Q: What does r2SCAN+D3(BJ) give for the (10-10) surface of LaAg3Sb2 [P-3m1] (16.0 Å film) (remark: doubtful)?
A: The workfunction is 4.2 eV.

Task: estimate the rVV10 result for a 2D form of SnHf4Se9Te [Cm, monoclinic] (1-layer slab).
Answer: workfunction 5.5 eV

Q: What does LDA give for the (010) surface of TaWMo2 [Immm] (9.0 Å film)?
A: The workfunction is 4.9 eV.

Task: estimate the SOGGA result for the ordered Rb0.5K0.5N2(010) surface [C2/m, monoclinic] (4.4-Å-thick slab).
Answer: workfunction 1.4 eV

Q: What does r2SCAN give for the Sc2YS3(10-10) surface [P-3m1, trigonal] (6.4-Å-thick slab)?
A: The workfunction is 3.8 eV.

Task: estimate the PBEsol result for the Ni5Pd2Pt2(100) surface [C2/m, monoclinic] (10.4-Å-thick slab).
Answer: workfunction 4.9 eV

Task: estimate the HISS result for a (110)-oriented slab of RhMnTiHf (t ≈ 9 Å, outermost Mn atoms replaced with Co).
Answer: workfunction 4.4 eV

Task: estimate the PBEsol result for the Ga2Co(100) surface [I4/mmm, tetragonal] (4.0-Å-thick slab).
Answer: workfunction 4.7 eV

Task: estimate the LDA result for the (100) surface of RhNiCu2 [I-4m2] (5.5 Å film) (remark: doubtful).
Answer: workfunction 5.1 eV

Q: What does r2SCAN give for the Zn8Ta(100) surface [I4/mmm, tetragonal] (8.2-Å-thick slab)?
A: The workfunction is 4.2 eV.

Task: estimate the r2SCAN result for a (001)-oriented slab of Ni2Mo (with a thickness of about 11 Å).
Answer: workfunction 4.2 eV

Q: What does PBEsol give for a (100)-oriented slab of Ir2Ti2Y (with a thickness of about 8 Å, orientation given in the ordered crystal's own axes)?
A: The workfunction is 3.9 eV.